Calculated properties

cubic Ca2Sn [Fm-3m], (110) surface, 10.6 Å film; r²SCAN; ionization potential 3.58 eV
CaBiS2Br [C2/m], (100) slab, slab thickness = 13.2 Å; HSE12s; ionization potential 6.16 eV
Cs2CaF4 [I4/mmm], (001) slab, slab thickness = 14.7 Å; HSE06; ionization potential 7.31 eV
LaSe2 [Immm], (100) slab, slab thickness = 4.3 Å; SCAN; ionization potential 5.24 eV
ordered Hf0.75Ti0.25S1.5Se0.5 [Cm], nanosheet, 1 ML; rev-vdW-DF2; ionization potential 6.08 eV
RbInP [C2/m], (010) slab, slab thickness = 6.2 Å; optPBE-vdW; ionization potential 2.99 eV
LuScO3 [P63/mmc], (11-20) surface, 7.0 Å film; TM; ionization potential 4.84 eV
In4GaAsSb4 [I-4m2], (100) surface, 9.0 Å film; HSE06; ionization potential 4.89 eV
HfZr2S3Se3, sheet; r²SCAN (remark: doubtful); ionization potential 6.26 eV
Au2BrI, S substituting for I in a sheet, 1 in 9; rMS-RPBEl (remark: doubtful); ionization potential 4.71 eV
RbAgF2 [R-3m], (10-10) slab, slab thickness = 11.8 Å; HSE06; ionization potential 4.94 eV
CaTiSb2 [R3m], (11-20) slab, slab thickness = 4.0 Å; HSE06 (remark: doubtful: this k-mesh is coarse for a metal); ionization potential 4.68 eV